Computed values

LaYSb2O8 (space group I-4)
functional: r2SCAN meta-GGA
frequency ω of the strongest infrared-active mode: 682 cm-1
maximum IR mode intensity: 2800 km/mol
sum of IR intensities: 8896 km/mol
max. polar LO freq.: 780 cm-1

MnTe (space group F-43m)
functional: r²SCAN+rVV10 and PBEsol+U
frequency ω of the strongest infrared-active mode: 191 cm-1
maximum IR mode intensity: 261 km/mol
sum of IR intensities: 261 km/mol
max. polar LO freq.: 217 cm-1

Y3MnGaS7 (space group P6_3)
functional: r²SCAN and HSE06
frequency ω of the strongest infrared-active mode: 196 cm-1
maximum IR mode intensity: 1166 km/mol
sum of IR intensities: 6094 km/mol
max. polar LO freq.: 404 cm-1

YAB (YAl3(BO3)4) (space group R32)
functional: r2SCAN meta-GGA
frequency ω of the strongest infrared-active mode: 1259 cm-1
maximum IR mode intensity: 5090 km/mol
sum of IR intensities: 17999 km/mol
max. polar LO freq.: 1467 cm-1

Sr2NF (space group R-3m)
functional: r2SCAN meta-GGA
frequency ω of the strongest infrared-active mode: 282 cm-1
maximum IR mode intensity: 1502 km/mol
sum of IR intensities: 2651 km/mol
max. polar LO freq.: 481 cm-1

Ba3P4 (space group Fdd2)
functional: r²SCAN+rVV10 and r²SCAN
frequency ω of the strongest infrared-active mode: 163 cm-1
maximum IR mode intensity: 366 km/mol
sum of IR intensities: 2317 km/mol
max. polar LO freq.: 406 cm-1

Y2CuGe4O12 (space group P-1)
functional: r²SCAN and HSE06
frequency ω of the strongest infrared-active mode: 757 cm-1
maximum IR mode intensity: 1993 km/mol
sum of IR intensities: 12464 km/mol
max. polar LO freq.: 908 cm-1

LiSrP (space group P6_3/mmc)
functional: r2SCAN meta-GGA
frequency ω of the strongest infrared-active mode: 131 cm-1
maximum IR mode intensity: 499 km/mol
sum of IR intensities: 1508 km/mol
max. polar LO freq.: 447 cm-1

SnSbF5 (space group Cc)
functional: r2SCAN meta-GGA
frequency ω of the strongest infrared-active mode: 83 cm-1
maximum IR mode intensity: 378 km/mol
sum of IR intensities: 3157 km/mol
max. polar LO freq.: 615 cm-1

Hg2ZnS3 (space group P3m1)
functional: r2SCAN meta-GGA
frequency ω of the strongest infrared-active mode: 182 cm-1
maximum IR mode intensity: 1305 km/mol
sum of IR intensities: 2245 km/mol
max. polar LO freq.: 327 cm-1

In2GeTe6 (space group C2/c)
functional: r²SCAN+rVV10 and r²SCAN
frequency ω of the strongest infrared-active mode: 185 cm-1
maximum IR mode intensity: 242 km/mol
sum of IR intensities: 1250 km/mol
max. polar LO freq.: 242 cm-1

Ba3Zr2MoO9 (space group C2/m)
functional: r²SCAN+U and HSE06
frequency ω of the strongest infrared-active mode: 501 cm-1
maximum IR mode intensity: 2516 km/mol
sum of IR intensities: 20965 km/mol
max. polar LO freq.: 785 cm-1